Calculated properties

Q: What does transition-state theory on HSE06-D3(BJ)//r²SCAN+rVV10 give for the reaction O-[C4H12NSi]* + HfCp(NMe2)3 → O-Hf(C5H5)(NMe2)2* + [C4H12NSi]NMe2 (HfCp(NMe2)3 = (cyclopentadienyl)tris(dimethylamido)hafnium) at a full inhibitor layer of bis(dimethylamino)dimethylsilane (bound by SiMe2(NMe2)2 + H* → SiC4H12N* + C2H7N; 2.1 per nm²), less one molecule per cell, on amorphous SiO₂ with 4.1 OH/nm² (A = 1.45 nm², P = 10 Pa) (remark: not checked against measurements; one patch of a glass that a learned potential made; the reference layer relaxed to a lower form; the slab has a lower form; with estimated vibrations)?
A: The log10 of the rate constant of the reaction from the adsorbed state in s⁻¹ (250 °C) is -9.7.